DFT results

Crystal	Space group	Theory	Result
orthorhombic BiInS2	#63	r2SCAN+rVV10, with independent particles	film extinction coefficient at 193 nm 1.85; film refractive index at 193 nm 1.62
LaGaN2	I-42d	r2SCAN with the gap of HSE06, with independent particles	film extinction coefficient at 193 nm 1.93; film refractive index at 193 nm 2.39
monoclinic Cu2Ta4O11	#15	r2SCAN+U with the gap of HSE06, with independent particles	film extinction coefficient at 193 nm 1.31; film refractive index at 193 nm 2.27
rhombohedral CaY4ReIr2AlH24	#160	r2SCAN with the gap of HSE06, with independent particles	film extinction coefficient at 193 nm 1.26; film refractive index at 193 nm 2.55
tetragonal Li2BaGeS4	#121	r2SCAN with the gap of HSE06, with independent particles	film extinction coefficient at 193 nm 1.09; film refractive index at 193 nm 2.88
monoclinic Cs4PrDy2BiS8	#12	r2SCAN with the gap of HSE06, with independent particles	film extinction coefficient at 193 nm 1.12; film refractive index at 193 nm 2.20
hexagonal IrB	#187	r2SCAN, with independent particles	film extinction coefficient at 193 nm 1.81; film refractive index at 193 nm 2.25; absorber thickness for OD = 3 at λ = 193 nm 58 nm
cubic BeTa4Se8	#216	r2SCAN with the gap of HSE06, with independent particles	film extinction coefficient at 193 nm 2.61; film refractive index at 193 nm 2.83; absorber thickness for OD = 3 at λ = 193 nm 38 nm
MgAs2Br2	R-3m	r2SCAN with the gap of HSE06, with independent particles	film extinction coefficient at 193 nm 1.16; film refractive index at 193 nm 1.87
orthorhombic Li2InI3	#63	r2SCAN with the gap of HSE06, with independent particles	film extinction coefficient at 193 nm 0.93; film refractive index at 193 nm 1.46
CaC2-type YC2	-	r2SCAN, with independent particles	film extinction coefficient at 193 nm 0.68; film refractive index at 193 nm 1.99
orthorhombic CaYZn4	#71	r2SCAN, with independent particles	film extinction coefficient at 193 nm 1.80; film refractive index at 193 nm 1.05
tetragonal ReGaGe	#129	r2SCAN+rVV10 with the gap of HSE06, with independent particles	film extinction coefficient at 193 nm 3.35; film refractive index at 193 nm 2.95; absorber thickness for OD = 3 at λ = 193 nm 29 nm
monoclinic ZnSn2Cl6	#15	r2SCAN with the gap of HSE06, with independent particles	film extinction coefficient at 193 nm 1.34; film refractive index at 193 nm 1.88
rhombohedral Hf2ZrN2	#160	r2SCAN, with independent particles	film extinction coefficient at 193 nm 1.77; film refractive index at 193 nm 2.38
kesterite Ag2FeSnS4	-	r2SCAN with the gap of HSE06, with independent particles	film extinction coefficient at 193 nm 1.23; film refractive index at 193 nm 2.52
B20 MnSi	P213	r2SCAN, with independent particles	film extinction coefficient at 193 nm 2.52; film refractive index at 193 nm 3.01; absorber thickness for OD = 3 at λ = 193 nm 40 nm
rhombohedral Ba4CaSnNb2O12	#166	r2SCAN with the gap of HSE06, with independent particles	film extinction coefficient at 193 nm 1.08; film refractive index at 193 nm 2.48
M-type LuTaO4	C2/c	r2SCAN with the gap of HSE06, with independent particles	film extinction coefficient at 193 nm 0.34; film refractive index at 193 nm 2.91
orthorhombic Hf2TiIr3Zn3	#63	r2SCAN, with independent particles	film extinction coefficient at 193 nm 2.26; film refractive index at 193 nm 1.65; absorber thickness for OD = 3 at λ = 193 nm 48 nm
trigonal HgWS2	#164	r2SCAN+rVV10, with independent particles	film extinction coefficient at 193 nm 2.04; film refractive index at 193 nm 2.11; absorber thickness for OD = 3 at λ = 193 nm 51 nm
orthorhombic MgZn3Sb8O16	#21	r2SCAN+rVV10 with the gap of HSE06, with independent particles	film extinction coefficient at 193 nm 1.14; film refractive index at 193 nm 1.97
ThOTe	P4/nmm	r2SCAN+rVV10 with the gap of HSE06, with independent particles	film extinction coefficient at 193 nm 1.68; film refractive index at 193 nm 2.13
Sr2NiH6	Cmce	r2SCAN with the gap of HSE06, with independent particles	film extinction coefficient at 193 nm 0.76; film refractive index at 193 nm 2.28